Computed values

| Crystal | Space group | Method | Result |
|---|---|---|---|
| Y4IrAu3 | P4/mmm | r2SCAN | plasma energy 5.40 eV; root-mean-square Fermi velocity 6.54 ×10⁵ m/s; ρ0 × λ 11.8 ×10⁻¹⁶ Ω m²; minimum plasma energy ħω_p 5.23 eV; maximum plasma frequency 5.48 eV; ρλ along the most favorable axis 11.1 ×10⁻¹⁶ Ω m² |
| Sc-Ru-Al compound Sc2Ru2Al | No. 71 | r2SCAN | plasma energy 3.68 eV; root-mean-square Fermi velocity 3.75 ×10⁵ m/s; ρ0 × λ 15.3 ×10⁻¹⁶ Ω m²; minimum plasma energy ħω_p 3.28 eV; maximum plasma frequency 3.88 eV; ρλ along the most favorable axis 14.3 ×10⁻¹⁶ Ω m² |
| Zr-Zn-In compound ZrZnIn2 | No. 123 | r2SCAN | plasma energy 5.31 eV; root-mean-square Fermi velocity 9.47 ×10⁵ m/s; ρ0 × λ 17.2 ×10⁻¹⁶ Ω m²; minimum plasma energy ħω_p 5.29 eV; maximum plasma frequency 5.31 eV; ρλ along the most favorable axis 17.0 ×10⁻¹⁶ Ω m² |
| Y-Sc-Ag-Au compound YScAgAu | No. 99 | r2SCAN | plasma energy 4.65 eV; root-mean-square Fermi velocity 5.33 ×10⁵ m/s; ρ0 × λ 12.8 ×10⁻¹⁶ Ω m²; minimum plasma energy ħω_p 3.66 eV; maximum plasma frequency 5.07 eV; ρλ along the most favorable axis 11.2 ×10⁻¹⁶ Ω m² |
| Hf3Te4 (hafnium telluride) | No. 12 | r²SCAN+rVV10 | plasma energy 2.27 eV; root-mean-square Fermi velocity 3.60 ×10⁵ m/s; ρ0 × λ 36.9 ×10⁻¹⁶ Ω m²; minimum plasma energy ħω_p 1.56 eV; maximum plasma frequency 2.62 eV; ρλ along the most favorable axis 27.9 ×10⁻¹⁶ Ω m² |
| inverse perovskite Sc3AlC | - | r2SCAN | plasma energy 0.88 eV; root-mean-square Fermi velocity 2.45 ×10⁵ m/s; ρ0 × λ 163 ×10⁻¹⁶ Ω m² |
| Pd12Sn3Sb (palladium tin antimonide) | No. 123 | r2SCAN | plasma energy 2.60 eV; root-mean-square Fermi velocity 4.49 ×10⁵ m/s; ρ0 × λ 34.3 ×10⁻¹⁶ Ω m²; minimum plasma energy ħω_p 2.13 eV; maximum plasma frequency 2.80 eV; ρλ along the most favorable axis 29.1 ×10⁻¹⁶ Ω m² |
| HfZrAuIn | P4mm | r2SCAN | plasma energy 4.56 eV; root-mean-square Fermi velocity 4.94 ×10⁵ m/s; ρ0 × λ 12.5 ×10⁻¹⁶ Ω m²; minimum plasma energy ħω_p 3.60 eV; maximum plasma frequency 4.97 eV; ρλ along the most favorable axis 10.3 ×10⁻¹⁶ Ω m² |
| BaMn2C2 | I4/mmm | r2SCAN | plasma energy 2.56 eV; root-mean-square Fermi velocity 4.26 ×10⁵ m/s; ρ0 × λ 33.6 ×10⁻¹⁶ Ω m²; minimum plasma energy ħω_p 2.21 eV; maximum plasma frequency 2.72 eV; ρλ along the most favorable axis 28.9 ×10⁻¹⁶ Ω m² |
| Ca-Y compound CaY4 | No. 87 | r2SCAN | plasma energy 1.73 eV; root-mean-square Fermi velocity 2.11 ×10⁵ m/s; ρ0 × λ 37.0 ×10⁻¹⁶ Ω m²; minimum plasma energy ħω_p 1.23 eV; maximum plasma frequency 2.43 eV; ρλ along the most favorable axis 18.6 ×10⁻¹⁶ Ω m² |
| Hf-Ni-Pt-Zn compound Hf3NiPt2Zn3 | No. 189 | r2SCAN | plasma energy 3.76 eV; root-mean-square Fermi velocity 4.06 ×10⁵ m/s; ρ0 × λ 15.6 ×10⁻¹⁶ Ω m²; minimum plasma energy ħω_p 2.91 eV; maximum plasma frequency 5.05 eV; ρλ along the most favorable axis 9.66 ×10⁻¹⁶ Ω m² |
| Ti6ZnTe2 | P-62m | r2SCAN | plasma energy 1.56 eV; root-mean-square Fermi velocity 1.98 ×10⁵ m/s; ρ0 × λ 42.5 ×10⁻¹⁶ Ω m²; minimum plasma energy ħω_p 1.33 eV; maximum plasma frequency 1.95 eV; ρλ along the most favorable axis 30.0 ×10⁻¹⁶ Ω m² |